r2SCAN+rVV10 predicts that the reaction EtSH → SEt* + H* (by S-H scission; EtSH = ethanethiol) on clean Ru(0001) (surface cell area 1.01 nm²) has a Bader charge of the reacting S atom at the transition state of -0.15 e and a Bader charge of the reacting H atom at the transition state of -0.03 e.